{"formula": "Ba2NaO3", "sg": "Immm", "xc": "DFT-PBEsol", "B0 [GPa]": 63}
{"formula": "Al2CTe", "sg": "I-42d", "xc": "DFT (r2SCAN)", "volume [Å3/atom]": 18.6}
{"formula": "NbTi3Sb2P2", "sg": "P3m1", "case": "-1.5% uniaxial strain along [0001]", "xc": "DFT-PBEsol", "volume [Å3/atom]": 17.6}
{"formula": "ZnSbP", "sg": "I2_12_12_1", "xc": "vdW-DF3-opt2", "average DOS within approximately ±0.2 eV of the Fermi level [states/eV per atom]": 0.018}
{"formula": "Pb5Se4Te", "sg": "R-3m", "case": "-1% biaxial strain in the (0001) plane", "xc": "DFT (r2SCAN)", "energy relative to the unstrained structure [meV/atom]": 1.390, "average in-plane stress (tensile positive) [GPa]": -0.737}
{"formula": "TaNiCu4", "sg": "F-43m", "xc": "DFT-PBEsol", "B0 [GPa]": 202}
{"formula": "CoNiAl4", "sg": "P4/mmm", "xc": "hybrid DFT (HSE06)", "remark": "doubtful", "mixing energy relative to CoAl2 and NiAl2 in the Fm-3m structure [meV/atom]": -4.939}
{"formula": "AgCuAsO4", "sg": "I-4", "case": "+1.5% shear strain between [100] and [001]", "xc": "HISS", "remark": "doubtful: it relaxed to a cell whose proportions differ from the given one's by over 8%", "largest local spin magnetic moment μ_spin [μ_B]": 0.823, "energy relative to the unstrained structure [meV/atom]": 0.202, "shear stress σs [GPa]": 0.304}
{"formula": "CsRbSn2O3", "sg": "R-3m", "case": "-2.4% biaxial strain in the (10-10) plane", "xc": "hybrid DFT (HSE06)", "remark": "without LO-TO splitting", "highest-frequency Γ mode without LO–TO splitting [cm^-1]": 709}
{"formula": "L12 MnNi3", "sg": "Pm-3m", "case": "-1% uniaxial strain along [110]", "xc": "LDA (VWN)", "computed VBM–CBM gap [eV]": 0.00, "experimental value": "unstrained MnNi3 (ordered fcc, Pm-3m): band gap 0 eV (metallic, no gap)"}
{"formula": "TiHf2Ga", "sg": "P4/mmm", "case": "on the lattice of TiNb2Ga", "xc": "r²SCAN-L", "remark": "doubtful", "average electron speed at the Fermi level [10⁵ m/s]": 2.276}
{"formula": "9R-barium metasilicate", "case": "-4.5% uniaxial strain along [1-100], other dimensions held", "xc": "rigid-ion Morse (force field)", "energy relative to the unstrained structure [meV/atom]": 19.93, "stress along the uniaxial loading direction (positive for tension) [GPa]": -12.18}
{"formula": "TaWInC", "sg": "P-6m2", "xc": "DFT-PBEsol", "single-crystal elastic constant C33 [GPa]": 307.2, "single-crystal elastic constant C44 [GPa]": 108.5, "polycrystalline Poisson's ratio ν (Hill average)": 0.285, "isotropic aggregate VP [km s⁻¹]": 4.849, "transverse elastic wave velocity in the polycrystal [km s⁻¹]": 2.657, "ΘD (elastic) [K]": 358.6}
{"formula": "LiZrPdIn", "sg": "F-43m", "xc": "DFT-PBEsol", "remark": "doubtful", "static relative permittivity": 28.4}
{"formula": "Hf3NbC2N2", "sg": "Pmm2", "xc": "DFT (r2SCAN)", "average DOS within approximately ±0.2 eV of the Fermi level [states/eV per atom]": 0.238}
{"formula": "B5N2P2As", "sg": "I-4m2", "case": "at 5 GPa", "xc": "hybrid DFT (HSE06)", "computed VBM–CBM gap [eV]": 1.05}
{"formula": "ScNiCu", "sg": "Imma", "xc": "DFT-PBEsol", "remark": "without LO-TO splitting", "highest-frequency Γ mode without LO–TO splitting [cm^-1]": 330}
{"formula": "Na7LiO4", "sg": "P-43m", "xc": "mBJ", "computed VBM–CBM gap [eV]": 5.18}
{"formula": "La2Ta3NbRu6", "sg": "I4mm", "xc": "BEEF-vdW", "ΔHf [eV per atom]": -0.32}
{"formula": "La2Rh", "sg": "R-3m", "xc": "DFT (r2SCAN)", "ΔHf [eV per atom]": -0.60}
{"formula": "Ba4Hf3O10", "sg": "I4/mmm", "case": "at 8 GPa", "xc": "r²SCAN+D3(BJ)", "static relative permittivity": 25.6}
{"formula": "Pb2MgSnSe4", "sg": "P2/m", "case": "+0.75% uniaxial strain along [010]", "xc": "DFT (r2SCAN)", "unit-cell edge length a [Å]": 7.295, "length of lattice vector b [Å]": 4.248, "unit-cell parameter c [Å]": 7.344, "theoretical density [g/cm^3]": 6.754, "mean nearest-neighbour (NN) spacing [Å]": 2.919, "min. Se–1NN distance [Å]": 2.832}
{"formula": "Rb2NaAgTiSe4", "sg": "C222", "case": "at 2 GPa", "xc": "DFT (LDA)", "computed VBM–CBM gap [eV]": 1.11}
{"formula": "CsScGeBr6", "sg": "P312", "case": "+1.5% shear strain between [11-20] and [0001]", "xc": "HISS+SOC", "computed VBM–CBM gap [eV]": 4.29}
{"formula": "InGaAl3P5", "sg": "Imm2", "case": "+0.5% biaxial strain in the (001) plane", "xc": "DFT-PBEsol", "lowest optical-branch frequency at the BZ center (negative for an imaginary mode) [cm^-1]": 64.21, "ε∞ (isotropic average)": 9.274, "orientationally averaged refractive index in the long-wavelength limit": 3.045}
{"formula": "KLiTa2O6", "sg": "Pmm2", "xc": "DFT-PBEsol", "remark": "doubtful", "hole effective mass (harmonic mean over directions) [mₑ]": 1.648}
{"formula": "AgHg2ScSe4", "sg": "I-42m", "case": "on the lattice of AgHg2AlSe4", "xc": "DFT (r2SCAN)", "remark": "without LO-TO splitting", "highest-frequency Γ mode without LO–TO splitting [cm^-1]": 290}
{"formula": "TeBr3", "sg": "Cm", "case": "at 1 GPa", "xc": "r²SCAN+D3(BJ)", "volume [Å3/atom]": 32.1}
{"formula": "TiRh2Zn", "sg": "Fm-3m", "xc": "r²SCAN+D3(BJ)-ATM", "average DOS within approximately ±0.2 eV of the Fermi level [states/eV per atom]": 0.138, "Drude plasma energy ħω_p averaged over directions [eV]": 2.418, "ρ0λ averaged over transport directions [10⁻¹⁶ Ω m²]": 46.28}
{"formula": "B2 IrGa", "xc": "hybrid DFT (HSE06)", "computed VBM–CBM gap [eV]": 0.00}
{"formula": "barium platinate", "sg": "P6_3mc", "xc": "DFT (r2SCAN)", "maximum phonon frequency at Γ (simulation cell) [cm^-1]": 623.6}
{"formula": "HfPt8", "sg": "I4/mmm", "xc": "r²SCAN-L", "average DOS within approximately ±0.2 eV of the Fermi level [states/eV per atom]": 0.953}